Computed values

Al1 Sb1 Te1 Zn1 [R3m, no. 160], element: Al by BSE on r²SCAN → energy of the first Al K-edge peak below the conduction band minimum (BSE) 0.0 eV, aluminum K-edge XANES linear dichroic signal 0.19 Mb